DFT results

crystal & system & method & remark & log10 of the reaction probability per collision from the gas (300 °C, if the layer doesn't block it) \\
\hline
MoO2I2* dissociation to MoO2I* + I* on O/Mo(321) with 10.8 O atoms/nm² & 1.11 nm² surface supercell & harmonic transition-state theory on rev-vdW-DF2 & this method missed its lab check on clean surfaces' barriers; the layer rearranges into a higher form than its reference, and a lower one may exist; may be too fast, as any rise to the separated fragments isn't counted & 0.0 \\
the reaction Ru(CH2CHCH2)2(cod)* → Ru(CH2CHCH2)(CH2CCH2)(cod)* + H* on Ru(0001) precovered with 10.1 H per nm² & 1.59 nm² cell, cod: 1,5-cyclooctadiene & harmonic transition-state theory on optB88-vdW//rev-vdW-DF2 & the same calculation in rev-vdW-DF2 missed its lab check on clean surfaces' barriers; the search may have missed a lower arrangement of the layer; any barrier to entering the layer is left out; may be too fast, as any rise to the separated fragments isn't counted & -0.2 \\